[r2SCAN+rVV10] BiSbSi2Te6 (space group R3), orbitals: Bi Sb Si Te: Si p contribution to the monolayer valence band maximum = 1 %, Te s contribution to the monolayer valence band maximum = 0.00 %, Te p contribution to the monolayer valence band maximum = 82 %, monolayer CBM Bi(s) fraction = 0.00 %, proportion of bismuth p states at the bottom of the conduction band of a free-standing single layer = 22 %, monolayer CBM Sb(s) fraction = 0.00 %